According to r2SCAN+D3(BJ), S7 Se1 W4 (Cm, #8) (under biaxial strain of -1% in the (100) plane) has a volume per atom of 18 Å^3/atom.